First-principles data

Q: What does PBEsol give for BaCaCdAs2 (Cmc21)?
A: The direction-averaged hole mass mh (harmonic mean) is 0.209 m_e, the shear modulus (VRH average) is 29.05 GPa, the VRH-averaged elastic modulus E is 71.90 GPa, the Poisson's ratio from the Hill-averaged bulk and shear moduli is 0.238 and the longitudinal acoustic velocity (polycrystalline average) is 3.979 km/s.

Task: estimate the HSE12+SOC result for a 2D sheet of HgPF6Br (P1) (2 layers) (remark: doubtful).
Answer: direction-averaged hole mass mh (harmonic mean) 1.002 m_e

Task: estimate the LDA result for Mg2Cd2Zn2Se5S (C2).
Answer: direction-averaged hole mass mh (harmonic mean) 0.324 m_e and ΔE_mix vs. Imm2 MgCdZnS3 and Imm2 MgCdZnSe3 0.252 meV atom⁻¹

Task: estimate the HISS+SOC result for NaAlI4 (I-4) (remark: doubtful).
Answer: direction-averaged hole mass mh (harmonic mean) 2.114 m_e

Q: What does r²SCAN give for Pt8SeS7 (P1) (remark: doubtful)?
A: The direction-averaged hole mass mh (harmonic mean) is 0.703 m_e.

Q: What does LDA give for ZnCdGe2O6 (R3)?
A: The direction-averaged hole mass mh (harmonic mean) is 1.853 m_e.

Task: estimate the TASK result for InAl3P2SbAs (Cm).
Answer: direction-averaged hole mass mh (harmonic mean) 0.287 m_e

Task: estimate the r²SCAN result for Pb8S2Te5Se (P2/m) (remark: doubtful).
Answer: direction-averaged hole mass mh (harmonic mean) 0.135 m_e

Q: What does mBJ give for Sr2Ga2TaNbO10 (P-1)?
A: The direction-averaged hole mass mh (harmonic mean) is 3.617 m_e.

Q: What does r²SCAN give for Zn3As2O6 (P21/c) (remark: doubtful)?
A: The direction-averaged hole mass mh (harmonic mean) is 3.620 m_e.

Q: What does HSE06 give for stannite-type Cu2ZnSnS4?
A: The direction-averaged hole mass mh (harmonic mean) is 0.410 m_e.

Q: What does PBEsol give for Ir4BiAs3S4 (R3)?
A: The direction-averaged hole mass mh (harmonic mean) is 0.501 m_e, the shear modulus (VRH average) is 104.1 GPa, the VRH-averaged elastic modulus E is 260.5 GPa, the highest zone-center phonon frequency of the computed cell is 400.2 cm^-1, the ΔE_mix vs. P213 IrBiS and P213 IrAsS is 51.82 meV atom⁻¹ and the Poisson's ratio from the Hill-averaged bulk and shear moduli is 0.252.